* C in Fd-3m, No. 227, Zn_{C}, charge -1, spin 1/2, about C3v symmetry, nucleus: C with 3 C at 1.49 Å and 1 Zn at 1.85 Å, with the most spin: r2SCAN on HSE06 geometries (remark: in a test radical the isotropic part was over 25% off the all-electron value) A_iso(¹³C) 102 MHz, dipolar part of the ¹³C hyperfine interaction, (A∥ − A_iso)/2 51.4 MHz
* 4H-CSi, vanadium incorporated on the Si sublattice next to F incorporated on the C sublattice, 4H polytype, charge +1, spin 3/2, on the hexagonal site of C and the quasi-cubic site of Si, about C1 symmetry, nucleus: C with 3 Si at 1.85 to 1.86 Å and 1 V at 2.03 Å, 2.03 Å from the atom with the most spin: r2SCAN on HSE06 geometries (remark: this charge is never the stable one; a state with opposed spins is lower; the ground state is unsure; in a test radical the isotropic part was over 25% off the all-electron value) A_iso(¹³C) -9.63 MHz, dipolar part of the ¹³C hyperfine interaction, (A∥ − A_iso)/2 0.20 MHz